DFT results

r2SCAN run on Σ97 (978)[11-2] symmetric tilt grain boundary in bcc W (remark: not checked against measurements) finished: reversible work of separation into plain, relaxed crystal faces = 5.09 J/m2, single-crystal cleavage work parallel to the boundary planes = 7.84 J/m2
r2SCAN run on the Σ5 (430)/(100)[001] asymmetric tilt grain boundary in diamond-cubic C (remark: not checked against measurements) finished: reversible work of separation into plain, relaxed crystal faces = 11.63 J/m2, single-crystal cleavage work parallel to the boundary planes = 14.62 J/m2
r2SCAN run on the Σ37 (750)[001] symmetric tilt grain boundary in bcc Nb (remark: not checked against measurements) finished: reversible work of separation into plain, relaxed crystal faces = 3.85 J/m2, single-crystal cleavage work parallel to the boundary planes = 4.65 J/m2
r2SCAN run on (31-43) twin boundary in rhenium with the hexagonal close-packed structure (remark: not checked against measurements) finished: reversible work of separation into plain, relaxed crystal faces = 5.69 J/m2, single-crystal cleavage work parallel to the boundary planes = 7.31 J/m2
r2SCAN run on Σ29 (730)[001] symmetric tilt grain boundary in bcc Fe (remark: not checked against measurements; r2SCAN probably overstates its magnetism) finished: reversible work of separation into plain, relaxed crystal faces = 3.48 J/m2
r2SCAN run on Σ5 (310)[001] symmetric tilt grain boundary in rutile SnO2 (remark: not checked against measurements) finished: reversible work of separation into plain, relaxed crystal faces = 3.10 J/m2, single-crystal cleavage work parallel to the boundary planes = 4.27 J/m2
r2SCAN run on (10-14)[1-210] symmetric tilt grain boundary in AlB2-type TiB2 (remark: not checked against measurements) finished: reversible work of separation into plain, relaxed crystal faces = 5.17 J/m2, single-crystal cleavage work parallel to the boundary planes = 8.18 J/m2
r2SCAN run on Σ49 (853)[-111] symmetric tilt grain boundary in fcc Al (remark: not checked against measurements) finished: reversible work of separation into plain, relaxed crystal faces = 1.52 J/m2, single-crystal cleavage work parallel to the boundary planes = 2.20 J/m2